Calculations on the reaction Cl* + Hf(OtBu)4 → OtBu* + HfCl(OtBu)3 (Hf(OtBu)4 = tetrakis(tert-butoxo)hafnium) on chlorinated monoclinic HfO2(-111) surface with 2.3 terminal and 6.9 bridging Cl atoms per nm² (1.31 nm² periodic slab model) with ωB97M-V//r2SCAN+rVV10 (remark: not checked against measurements; includes the strain of a crowded layer) yield an energy of the adsorbed products relative to the separated reactants of -1.17 eV, a reaction energy from the separated reactants to the separated products of -0.37 eV and an energy required to desorb the gaseous product of 0.80 eV.
Calculations on the reaction O-H* + Ru(EtCp)2 → O-Ru(EtCp)* + EtCpH (Ru(EtCp)2 = bis(ethylcyclopentadienyl)ruthenium) at a full inhibitor layer of (dimethylamino)dimethyl(3,3,3-trifluoropropyl)silane (bound by SiMe2(C2H4CF3)(NMe2) + H* → SiC5H10F3* + C2H7N; 2.1 per nm²) on amorphous SiO2 with 4.1 OH per nm² (1.45 nm² cell) with rev-vdW-DF2//r2SCAN+rVV10 (remark: not checked against measurements; one patch of a glass that a learned potential made; the slab has a lower form) yield an energy of the adsorbed products relative to the separated reactants of 1.48 eV.